DFT results

PBE0-D3(BJ) predicts that gaseous MoF5(SH) has a dipole moment of 2.16 D, a HOMO energy of -9.07 eV, a calculated HOMO-LUMO gap of 4.01 eV, a zero-point energy of 58.3 kJ/mol, a standard entropy at 298 K of 389 J/(mol K) and a harmonic wavenumber of the strongest infrared band of 722 cm-1.

transition-state theory on r²SCAN+rVV10 predicts that the reaction O-[C3H9Si]* + Hf(NMe2)4 → O-Hf(NMe2)3* + [C3H9Si]NMe2 (Hf(NMe2)4 = tetrakis(dimethylamido)hafnium) at a full inhibitor layer of chlorotrimethylsilane (bound by SiMe3Cl + H* → SiC3H9* + HCl; 2.5 per nm²), less one molecule per cell, on a-HfO2 slab with 6.7 surface OH per nm² (lateral cell area 1.19 nm², under 10 Pa of gas) (remark: not checked against measurements; from a constrained structure, not a true saddle; one patch of a glass that a learned potential made; other bonds change too; with estimated vibrations) has a log10 of the net rate per site in s⁻¹, ignoring competing reactions (150 °C) of -7.3, a log10 of the net rate per site in s⁻¹, ignoring competing reactions (250 °C) of -7.4 and a log10 of the net rate per site in s⁻¹, ignoring competing reactions (350 °C) of -7.4.

ωB97M-V//ωB97X-D3(BJ) predicts that the gas-phase dissociation GaMe(OAc)⁻ → GaMe + OAc⁻ (remark: not checked against measurements) has a dissociation energy at 0 K of 1.39 eV.

rev-vdW-DF2 gives the band of the bend of SiH bonded to Si (mixed with the bend of SiH bonded to three Si; one mode per cell) at the reacting site after the step SiH3* → SiH* + H2(g) (at two bonded surface atoms (Si-SiH3 and Si-H)) on otherwise H-covered Si(110) (1.3 nm² cell) (remark: not checked against measurements; the product may have lower forms) an infrared intensity (per cell, field normal to the surface) of 0.3 km/mol.

B2GP-PLYP-D3(BJ)//ωB97X-D3(BJ) predicts that the gas-phase electron-impact dissociative ionization e + NiOI → NiI⁺ + O + 2e (remark: not checked against measurements; a ground state's spin is unsure; an electronic state is unsure) has a thermochemical threshold energy at 0 K of 11.61 eV.

PBEsol ΔSCF on r²SCAN+rVV10 geometries predicts that a surface Ti atom (bonded to 5 N, and to O of the adsorbate; 0.5 Å above the adsorbate-free surface's top heavy atom) beside the adsorbed product of the step RuO4 → RuO3* + O* on clean TiN(100) slab (adsorption density 0.86 nm⁻²) (remark: its lab check passed, but had no case like this; may be in another magnetic state; the product may have lower forms) has a core-level Ti 2p3/2 binding-energy shift (relative to the substrate's own line) of 0.02 eV.

r²SCAN + Landauer transport predicts that S on the Ru site at the Σ3 (112)[1-10] symmetric tilt grain boundary of CsCl-type RuAl (segregant areal density 1.15 nm^-2) (remark: this method missed its lab check on pure metals' clean boundaries; may not be converged) has a specific resistance added to the clean boundary's of 0.263 fΩ m², a specific resistance of 0.918 fΩ m², a mean electron reflection probability of 55.6 % and a Landauer conductance per area of 0.6049 ×10¹⁵ S/m².

HSE06 on r²SCAN geometries gives a Ga atom (bonded to 4 O; 3.37 Å from the defect) at interstitial H (charge +1; as a hydroxyl; nearest metals Ga at 2.4 Å, Zn at 2.5 Å, In at 2.7 Å, Ga at 2.8 Å and In at 3.1 Å) in non-crystalline InGaZnO4 (remark: such values missed their lab check; a learned potential made the glass) a quadrupole coupling C_Q of ⁷¹Ga of 30.1 MHz.

scalar-relativistic LDA predicts that an isolated pair of neutral F and Bi atoms (lowest electronic state found, spin-unrestricted) (remark: unlike r2SCAN's) has a net number of unpaired spins (0.25 Å apart) of 2 and a net number of unpaired spins (0.35 Å apart) of 2.

HSE06 ΔSCF on r²SCAN geometries gives an In atom (with a share of the trapped electrons; neighbours O at 2.13, 2.19, 2.28 and 2.61 Å; nearest metal In at 3.04 Å; 1.51 Å from the defect) at an O vacancy (charge 0; the missing O was bonded to 3 In; nearest metals In at 1.5 Å, In at 1.8 Å, In at 3.0 Å, In at 3.6 Å and In at 3.7 Å) in non-crystalline In2O3 (remark: not checked against measurements; a learned potential made the glass) a core-level In 3d binding-energy shift (relative to its element's mean in the defect-free film) of -0.14 eV.

ωB97M-V/SMD//B3LYP-D4 gives the aqueous cleavage of the Si-Ge bond of Si(GeH3)3-GeH3 (a cluster model of SiGe) by water (3 further explicit waters, in pure water, direct path with no adduct) (remark: this method missed its lab check; no saddle was found, so a constrained structure stands in for it) a Gibbs energy of the first transition state relative to the separated reactants (Si-O forms, Si-Ge breaks and H transfer, 25 °C) of 136.5 kJ/mol.

r²SCAN+rVV10//rev-vdW-DF2 predicts that Rh(EtCp)(CO)2 adsorbed on Rh(111) (remark: the same calculation in rev-vdW-DF2 missed its lab check; the slab's lower magnetic state isn't used) has an adsorption energy (negative if bound) of -3.89 eV and a formation energy (against Rh(s), CH4(g), H2O(g) and H2(g)) of 8.80 eV.

scalar-relativistic r²SCAN gives the isolated neutral Si–Sn diatomic system (lowest electronic state found, unrestricted calculation) an expectation value of S² (1.3 Å apart) of 0.00, an expectation value of S² (1.4 Å apart) of 0.00, an expectation value of S² (1.5 Å apart) of 0.00, an expectation value of S² (1.6 Å apart) of 0.00, an expectation value of S² (1.8 Å apart) of 0.00 and an expectation value of S² (2 Å apart) of 2.01.

transition-state theory on optB88-vdW//r²SCAN+rVV10 predicts that the reaction Mo(NtBu)2(NMe2)2 → Mo(NtBu)(NMe2)2* + NtBu* (Mo(NtBu)2(NMe2)2 = bis(tert-butylimido)bis(dimethylamido)molybdenum) at a full inhibitor layer of butanal (bound by butanal → C4H7O* + ½ H2; 4.0 per nm²) on bare W(110) (1.48 nm² cell, gas at 10 Pa) (remark: not checked against measurements; from a constrained structure, not a true saddle; its electronic state is in doubt; with estimated vibrations) has a log10 of the rate constant of the reaction from the adsorbed state in s⁻¹ (250 °C) of -54.5.

RPBE//PBE0-D3(BJ) predicts that the gas-phase reaction NiO → Ni + O (remark: not checked against measurements; a ground state's spin is unsure) has a reaction enthalpy at 298 K of 434.9 kJ/mol.

ωB97M-V//ωB97X-D3(BJ) gives the gas-phase dissociative ionization e⁻ + SiPhF2 → SiF2⁺ + Ph + 2 e⁻ (remark: not checked against measurements) a thermochemical threshold energy at 0 K of 12.81 eV.

PBEsol on r²SCAN+rVV10 geometries predicts that Ce_Al at the 180° domain wall parallel to (11-20) in hexagonal wurtzite AlN (armchair domain wall, defect charge +1, wall area per defect 107 Å², moving as a flat plane) (remark: not checked against measurements) has a barrier for the same area of wall without the defect of 1.873 eV.

PBEsol on r²SCAN geometries predicts that the recoil ejection of SiHF from the surface of Si0.5Ge0.5(100)(2×1) with one H at each end of every dimer, after taking up 0.8 × 10¹⁴ HF/cm² (entire SiHF fragment knocked perpendicularly away from the surface, initially held by 2 Si–Si bonds with its Si atom 1.47 Å lower than the highest atom, lateral cell area 1.22 nm², 0 K) (remark: not checked against measurements) has a frozen-atom removal energy (to take neutral SiHF far away with every atom frozen) of 4.44 eV.

r²SCAN+rVV10//rev-vdW-DF2 predicts that conversion of surface-bound cyclo[C(CHC)CH(O)CHCHCHCH] to cyclo[C(CHC)CH(O)CCHCHCH] by O adatoms, with OH* as co-product, on Ru(10-15) (remark: not checked against measurements) has a reaction energy (each species adsorbed separately) of 0.82 eV.

r²SCAN+rVV10//rev-vdW-DF2 gives the surface reaction SiH3* → SiH2* + H* on the Si-terminated PtSi(011) surface (axes b < a < c) (remark: the same calculation in rev-vdW-DF2 missed its lab check; the saddle has no imaginary mode on a rigid slab) an activation barrier from the adsorbed reactant of 0.74 eV.

LC-ωPBE-D3(BJ)/SMD//B3LYP-D4 predicts that the aqueous reaction CH3C(O)OOH + SiH2(OH)(GeH3) → CH3COOH + SiH2(OH)(OGeH3) (undissociated molecules at 1 mol/L in pure water, no explicit solvent) (remark: checked against only a few measurements) has a Gibbs energy of reaction at 25 °C of -458.6 kJ/mol.

HSE06 on r²SCAN+rVV10 geometries gives BaTiO3 perovskite with 2 H_i and 1 V_Ba per 8 f.u. (most stable arrangement identified, P1 cell fully relaxed at 0 GPa) (remark: not checked against measurements) a calculated band gap of 3.7 eV.

BEEF-vdW on rescaled rev-vdW-DF2 geometries gives In in place of one Ni atom in the top plane of the ferromagnetic Ni(111) surface (remark: the same calculation in rev-vdW-DF2 missed its lab check on pure metals) a substitution energy (In taken from gaseous InH3 minus 3/2 H2, Ni returned to ferromagnetic solid Ni) of -3.10 eV and a segregation energy (from the like site 4.0 Å deep, negative if this site is favored) of -1.48 eV.

HSE06 on r²SCAN+rVV10 geometries predicts that non-polar orthorhombic HfO2 (space group Pbcn) doped with 9.38 cat.% Pb and charge-balanced by oxygen vacancies on 4.69% of oxygen sites (zero pressure, one Hf29Pb3O61 SQS) (remark: not checked against measurements) has a highest filled level relative to the polar Pca21 phase's (aligned at the anions) of -0.24 eV and a lowest empty level relative to the polar Pca21 phase's (aligned at the anions) of 0.10 eV.